Simulation summary

| compound | space group | case | method | remark | result |
|---|---|---|---|---|---|
| ordered In0.75Ga0.25Sb0.25As0.75 | No. 6 | - | PBEsol | - | mass per unit volume 5.718 g/cm^3; average nearest-neighbor distance 2.592 angstrom; cell parameter a 6.881 angstrom; b lattice parameter 4.328 angstrom; unit-cell parameter c 7.425 angstrom; angle β between the conventional lattice vectors a and c 92.44 ° |
| Mg13Ag2 | P-1 | In substituting for Ag, 1 in 6 | r²SCAN | - | density of electronic states g(E) within roughly 0.4 eV on either side of the Fermi level 0.332 states/eV per atom |
| AgLi2FrS2 | No. 12 | - | PET-MAD-S 1.6 (machine-learned potential) | - | Voigt–Reuss–Hill shear modulus 4.66 GPa; Hill Young's modulus EH 12.11 GPa; maximum zone-centre vibrational frequency of the computational cell 592.0 cm⁻¹; VRH Poisson's ratio 0.299; speed of sound (longitudinal, polycrystalline) 2.175 km/s; transverse sound velocity vt of the polycrystalline aggregate 1.164 km/s |
| Cu2SnS3 | Imm2 | (010) surface, 5.7 Å film | SevenNet-l3i5 (machine-learned potential) | - | E_surf 0.22 J/m2 |
| GaCo2Ir(1 1 0) surface | No. 216 | 4.1 Å film | r²SCAN+rVV10 | doubtful: it includes the strain energy of another functional's geometry | E_surf 2.09 J/m2 |
| HfCaS3(1 0 0) surface | No. 62 | 10.4 Å film | PBEsol | - | CBM depth below vacuum 4.36 eV |
| Mg5SrTeSe5 | No. 1 | - | PBEsol | - | effective mass of electrons 0.35 mₑ |
| YB6 | No. 221 | Sb_Y, 1 in 8 | HSE06 | - | density of electronic states g(E) within roughly 0.4 eV on either side of the Fermi level 0.172 states/eV per atom |